When In$_{4}$SnSb$_{2}$Se in No. 39 is calculated with PET-OMAD-S (machine-learned potential), the Hill-averaged shear modulus G$_{H}$ is 15.69 GPa, the modulus of elasticity (Hill average) is 41.66 GPa, the highest Gamma-point phonon wavenumber of the calculated cell is 190.0 cm-1, the energy per atom referenced to the I-42m atomic arrangement is 8.454 meV per atom, the Poisson's ratio ν$_{H}$ in the Hill approximation is 0.327 and the polycrystalline longitudinal elastic wave velocity v$_{l}$ is 3.311 km/s. When SrBiFeSnO$_{6}$ in No. 146 is calculated with DFT (PBEsol) (remark: not the ground state), the Hill-averaged shear modulus G$_{H}$ is 59.06 GPa, the modulus of elasticity (Hill average) is 154.9 GPa, the C$_{11}$ is 241.7 GPa, the C$_{12}$ is 131.0 GPa, the C$_{13}$ is 79.19 GPa and the C$_{33}$ is 191.2 GPa. When ordered ZnS$_{0.2}$Te$_{0.8}$ in No. 82 is calculated with SevenNet-0 (machine-learned potential), the Hill-averaged shear modulus G$_{H}$ is 14.67 GPa, the modulus of elasticity (Hill average) is 39.79 GPa, the C$_{11}$ is 62.28 GPa, the C$_{12}$ is 34.85 GPa, the C$_{13}$ is 40.14 GPa and the C$_{33}$ is 58.37 GPa. We ran MACE-MPA-0 (machine-learned potential) on Pt$_{8}$Zr in No. 139 and found that its Hill-averaged shear modulus G$_{H}$ is 74.17 GPa, its modulus of elasticity (Hill average) is 201.7 GPa, its C$_{11}$ is 350.2 GPa, its C$_{12}$ is 167.9 GPa, its C$_{13}$ is 204.7 GPa and its C$_{33}$ is 305.8 GPa. We ran DFT (PBEsol) on TaCoSi in No. 216 and found that its Hill-averaged shear modulus G$_{H}$ is 123.0 GPa, its modulus of elasticity (Hill average) is 311.2 GPa, its C$_{11}$ is 382.7 GPa, its C$_{12}$ is 139.4 GPa and its C$_{44}$ is 123.9 GPa. When MgCu5S5Se in P3m1 is calculated with SevenNet-l3i5 (machine-learned potential), the Hill-averaged shear modulus G$_{H}$ is 16.84 GPa, the modulus of elasticity (Hill average) is 47.29 GPa, the C$_{11}$ is 109.0 GPa, the C$_{12}$ is 70.77 GPa, the C$_{13}$ is 64.58 GPa and the C$_{33}$ is 122.4 GPa. We ran PET-OMat-S (machine-learned potential) on Hg$_{2}$GaAlCl$_{4}$ in No. 8 and found that its Hill-averaged shear modulus G$_{H}$ is 1.93 GPa, its modulus of elasticity (Hill average) is 4.96 GPa, its Poisson's ratio ν$_{H}$ in the Hill approximation is 0.282, its polycrystalline longitudinal elastic wave velocity v$_{l}$ is 1.286 km/s, its polycrystalline transverse sound velocity is 0.708 km/s and its Debye temperature Θ$_{D}$ from the average sound velocity is 72.24 K. We ran SevenNet-0 (machine-learned potential) on Ba$_{2}$FeF$_{6}$ in No. 139 and found that its Hill-averaged shear modulus G$_{H}$ is 14.53 GPa, its modulus of elasticity (Hill average) is 39.50 GPa, its C$_{11}$ is 85.61 GPa, its C$_{12}$ is 25.40 GPa, its C$_{13}$ is 35.91 GPa and its C$_{33}$ is 57.74 GPa. When Ba$_{2}$UCrO$_{6}$ in No. 225 is calculated with DFT (PBEsol), the Hill-averaged shear modulus G$_{H}$ is 77.27 GPa, the modulus of elasticity (Hill average) is 198.8 GPa, the Poisson's ratio ν$_{H}$ in the Hill approximation is 0.286, the polycrystalline longitudinal elastic wave velocity v$_{l}$ is 5.733 km/s, the polycrystalline transverse sound velocity is 3.139 km/s and the Debye temperature Θ$_{D}$ from the average sound velocity is 432.4 K. When TaMnPd6 in P-6m2 is calculated with PET-OMat-S (machine-learned potential), the Hill-averaged shear modulus G$_{H}$ is 71.25 GPa, the modulus of elasticity (Hill average) is 182.3 GPa, the C$_{11}$ is 240.6 GPa, the C$_{12}$ is 79.29 GPa, the C$_{13}$ is 79.04 GPa and the C$_{33}$ is 286.4 GPa. When GaSbO$_{4}$ in No. 12 is calculated with PET-OMat-S (machine-learned potential), the Hill-averaged shear modulus G$_{H}$ is 49.54 GPa, the modulus of elasticity (Hill average) is 133.6 GPa, the Poisson's ratio ν$_{H}$ in the Hill approximation is 0.348, the polycrystalline longitudinal elastic wave velocity v$_{l}$ is 6.241 km/s, the polycrystalline transverse sound velocity is 3.011 km/s and the Debye temperature Θ$_{D}$ from the average sound velocity is 429.2 K. We ran PET-OMat-S (machine-learned potential) on Hf$_{8}$Ru$_{3}$Au in No. 123 and found that its Hill-averaged shear modulus G$_{H}$ is 63.30 GPa, its modulus of elasticity (Hill average) is 165.7 GPa, its C$_{11}$ is 266.4 GPa, its C$_{12}$ is 79.90 GPa, its C$_{13}$ is 102.7 GPa and its C$_{33}$ is 199.7 GPa. We ran MACE-MPA-0 (machine-learned potential) on Ta$_{3}$PdSi$_{3}$ in No. 12 and found that its Hill-averaged shear modulus G$_{H}$ is 62.95 GPa, its modulus of elasticity (Hill average) is 172.8 GPa, its Poisson's ratio ν$_{H}$ in the Hill approximation is 0.372, its polycrystalline longitudinal elastic wave velocity v$_{l}$ is 5.189 km/s, its polycrystalline transverse sound velocity is 2.340 km/s and its Debye temperature Θ$_{D}$ from the average sound velocity is 317.6 K. When SiC in No. 58 is calculated with DFT (r2SCAN), the Hill-averaged shear modulus G$_{H}$ is 175.1 GPa, the modulus of elasticity (Hill average) is 410.9 GPa, the Poisson's ratio ν$_{H}$ in the Hill approximation is 0.173, the polycrystalline longitudinal elastic wave velocity v$_{l}$ is 12.01 km/s and the polycrystalline transverse sound velocity is 7.546 km/s. As measured, SiC (4H, P63mc) has a Poisson's ratio of 0.14. As measured, SiC (mixed 4H and 6H, P63mc) has a Young's modulus of 440 GPa (ceramic, 1 wt% C added, 0.22 wt% O in powder, mainly 6H). As measured, SiC (phase not stated) has a longitudinal speed of sound of 12.021 km/s (ceramic, direct sintered, density 3.147 g/cm3, ultrasonic) and a transverse speed of sound of 7.49 km/s. As measured, SiC (α, P63mc) has a shear modulus of 178 GPa (ceramic, 298 K, sintered). When Ta$_{4}$RhAl in No. 97 is calculated with MACE-MPA-0 (machine-learned potential), the Hill-averaged shear modulus G$_{H}$ is 56.60 GPa, the modulus of elasticity (Hill average) is 156.9 GPa, the C$_{11}$ is 319.5 GPa, the C$_{12}$ is 213.6 GPa, the C$_{13}$ is 172.7 GPa and the C$_{33}$ is 310.8 GPa. When Sr$_{2}$LuAsO$_{6}$ in No. 12 is calculated with MACE-MPA-0 (machine-learned potential), the Hill-averaged shear modulus G$_{H}$ is 55.80 GPa, the modulus of elasticity (Hill average) is 148.5 GPa, the Poisson's ratio ν$_{H}$ in the Hill approximation is 0.331, the polycrystalline longitudinal elastic wave velocity v$_{l}$ is 5.733 km/s, the polycrystalline transverse sound velocity is 2.882 km/s and the Debye temperature Θ$_{D}$ from the average sound velocity is 410.5 K.